| Compound | System | Method | ¹⁴N quadrupole coupling constant e²qQ/h [MHz] | Spin density integrated over the atom's Voronoi cell [electrons] |
|---|---|---|---|---|
| β-silicon nitride | iron interstitial defect, charge 0, spin 1, about S6 symmetry, nucleus: N with 3 Si at 1.73 Å, 4.44 Å from the atom with the most spin, mean of 6 alike | r2SCAN on HSE06 geometries | -2.37 | -0.001 |